tetragonal MgMn₃CoNi₃ (P4mm) by DFT-r2SCAN => net spin moment 1.76 μB per atom
KWF7 (R3) by DFT-r2SCAN => net spin moment 0.00 μB per atom
rhombohedral CsSiCl₃ (R3m) by DFT-r2SCAN => net spin moment 0.00 μB per atom
orthorhombic Sc₂ClF₅ (Cmmm) by r2SCAN+rVV10 => net spin moment 0.00 μB per atom